Crystal, Space group, System, Method, Remark, Result, experimental value
H-type La2Si2O7, -, "ε = +1.6% along [010], all other strain components zero", r²SCAN, -, lowest optical phonon at the zone centre (negative if imaginary) 47.68 cm⁻¹; mean electronic relative permittivity 3.433; long-wavelength refractive index (mean over directions) 1.853, "unstrained La2Si2O7 (phase not stated): refractive index = 1.752 (at 589 nm, least principal value)"
orthorhombic Sc5AsO4, No. 71, -, PBEsol, -, lowest optical phonon at the zone centre (negative if imaginary) -83.41 cm⁻¹, -
monoclinic In2SeS, No. 10, -, PET-MAD-S 1.6 (machine-learned potential), doubtful: it relaxed to a cell whose proportions differ from the given one's by over 8%, lowest optical phonon at the zone centre (negative if imaginary) 39.01 cm⁻¹, -
In2Ga3As2Bi3, Imm2, -, SevenNet-0 (machine-learned potential), -, lowest optical phonon at the zone centre (negative if imaginary) 28.21 cm⁻¹, -